Calculated properties

* Sr₂CaPd₃As₄ in P4̄m2, tetragonal: r2SCAN formation energy from the elements -0.92 eV/atom
* Sc4MoRu5 in P4/mmm: r2SCAN plasma frequency 4.87 eV, vF,rms 5.06 ×10⁵ m/s, product of electrical resistivity ρ and carrier mean free path λ 12.0 ×10⁻¹⁶ Ω m², lowest free-carrier plasma energy 2.49 eV, maximum Drude plasma frequency 5.70 eV, ρ0λ along the best axis 9.05 ×10⁻¹⁶ Ω m²
* TiRuSb in Pnma, orthorhombic: r2SCAN DOS(EF) (with SOC) 0.66 per eV per atom
* AgNbO₃ (silver niobate) in Cmcm, orthorhombic: r2SCAN shifted to the HSE06 gap index of refraction for a-polarized light (589 nm) 2.69, refractive index for 589 nm light polarised parallel to the b-axis 2.71, c-axis refractive index at 589 nm 2.67
* RbPbBiBr₆ in P3̄1c, trigonal: r2SCAN+rVV10 theoretical spin-orbit-corrected direct band-gap energy 2.54 eV
* PtRu₂(NH₃)₁₀Cl₁₀ in C2/m, monoclinic: r2SCAN+rVV10 ∂Eg/∂p -146 meV/GPa, theoretical band-gap deformation potential dE_g/d ln V 2.93 eV, theoretical rate of change of the minimum vertical gap with the natural logarithm of volume 2.93 eV, B 20.1 GPa
* HfZr₂Rh₄As₄ in Pm, monoclinic: r2SCAN cell volume per atom 17.4 Å^3/atom
* LaCe₂AcN₄ in P2/m, monoclinic: r2SCAN cell volume per atom 17.9 Å^3/atom
* Tl₂PdI₄ in P4/mmm, tetragonal: r2SCAN+rVV10 theoretical bandgap 0.57 eV
* Rb₂NaRhBr₆ in P3̄m1, trigonal: r2SCAN r2SCAN gap without SOC 1.75 eV
* C₆H₈N₆O₄ in P1̄, triclinic: r2SCAN+rVV10 formation energy from the elements -0.30 eV/atom
* OsTe₂ (osmium ditelluride) in Pa3̄, cubic: r2SCAN ε2^inter(0.5 eV) 1.1, ε2^inter(0.75 eV) 0.89, ε2^inter(1 eV) 0.86, ε2^inter(1.25 eV) 1.3, ε2^inter(1.5 eV) 2.0, ε2^inter(2 eV) 4.4